1,3-dimethylimidazol-2-ylidene adsorbed on Si(100)-(2×1), with one OH and one H on each dimer, and every OH on the same side of the row, coverage 0.85 per nm², intact
functional: ωB97M-V//r2SCAN+rVV10
remark: not checked against measurements; at best metastable, as a reacted form is lower in r2SCAN+rVV10
adsorbate binding energy E$_b$ (more negative = stronger binding): -0.88 eV